compound	system	method	remark	Voronoi spin population of the atom [electrons]
InP	In antisite on the P site (In_P), charge +2, spin 1, about C3v symmetry, nucleus: P with 4 In at 2.54 to 2.55 Å, 8.39 Å from the atom with the most spin, mean of 6 alike	r2SCAN on HSE06 geometries	the ground state is unsure	0.016